Task: estimate the DFT (r2SCAN) result for a dilute P solute in Co2FeAl (Fm-3m) (remark: it replaces Al; with a chemical potential of -1.12 eV for the replaced atom).
Answer: dissolution energy from the elemental solute -1.30 eV

Q: What does DFT (r2SCAN) give for Mn at infinite dilution in W-Co compound WCo$_3$ (P-6m2) (remark: it replaces W; Another defect let the crystal relax to a form that is 4 meV per atom lower, so the crystal may be unstable, though in a metal so small a gain may come from the sampling of k-points; with a chemical potential of 0.0 eV for the replaced atom)?
A: The dissolution energy from the elemental solute is -0.91 eV.

Task: estimate the DFT (r2SCAN) result for In at infinite dilution in Hf-Ga compound Hf$_2$Ga$_3$ (Fdd2) (remark: it replaces Ga; with a chemical potential of -0.39 eV for the replaced atom).
Answer: dissolution energy from the elemental solute 0.49 eV

Q: What does DFT (r2SCAN) give for a dilute Se solute in D023-ZrGa3 (I4/mmm) (remark: it replaces Ga; with a chemical potential of -0.16 eV for the replaced atom)?
A: The dissolution energy from the elemental solute is 0.56 eV.

Task: estimate the DFT (r2SCAN) result for a dilute V solute in NiPd2Te2 (Ibam) (remark: it replaces Pd; with a chemical potential of -0.42 eV for the replaced atom).
Answer: dissolution energy from the elemental solute -0.61 eV

Task: estimate the DFT (r2SCAN) result for Ba at infinite dilution in Mo-Ru compound MoRu$_7$ (P-6m2) (remark: it replaces Mo; with a chemical potential of -0.29 eV for the replaced atom).
Answer: dissolution energy from the elemental solute 5.49 eV

Q: What does DFT (r2SCAN) give for Sc at infinite dilution in titanium molybdenum nitride Ti$_5$MoN$_6$ (C2/m) (remark: it replaces Mo; with a chemical potential of 0.0 eV for the replaced atom)?
A: The dissolution energy from the elemental solute is -3.55 eV.

Task: estimate the r²SCAN+rVV10 result for a dilute Si solute in 3R-NbSe2 (R3m) (remark: it replaces Nb; with a chemical potential of -2.66 eV for the replaced atom).
Answer: dissolution energy from the elemental solute 0.77 eV

Q: What does DFT (r2SCAN) give for Cu at infinite dilution in hafnium boride HfB$_{12}$ (Fm-3m) (remark: it replaces Hf; with a chemical potential of -3.21 eV for the replaced atom)?
A: The dissolution energy from the elemental solute is 1.54 eV.

Q: What does DFT (r2SCAN) give for Si at infinite dilution in famatinite Cu$_3$SbS$_4$ (I-42m) (remark: it replaces Sb; with a chemical potential of -0.85 eV for the replaced atom)?
A: The dissolution energy from the elemental solute is -2.69 eV.

Q: What does DFT (r2SCAN) give for Ag at infinite dilution in Ti$_2$AlN MAX phase (remark: it replaces Al; with a chemical potential of -0.78 eV for the replaced atom)?
A: The dissolution energy from the elemental solute is 0.46 eV.

Task: estimate the DFT (r2SCAN) result for a dilute Si solute in Sr2RhO4 (I41/acd) (remark: it replaces Rh; with a chemical potential of -1.2 eV for the replaced atom).
Answer: dissolution energy from the elemental solute -6.84 eV